Computed values

1. hexagonal MoSeTe (space group P-6m2, No. 187): LDA cell volume per atom 22 A^3/atom
2. CdZnS2 (space group P3m1), +2% uniaxial strain along [0001]: Stillinger-Weber (force field) cell volume per atom 22 A^3/atom
3. tetragonal Ti2SiN4 (space group I-42d, No. 122): PET-OMAD-S+D3(BJ) (machine-learned potential) cell volume per atom 10 A^3/atom
4. rhombohedral CdCaF2I2 (space group R-3m, No. 166): PET-MAD-S 1.6+D3(BJ) (machine-learned potential) cell volume per atom 33 A^3/atom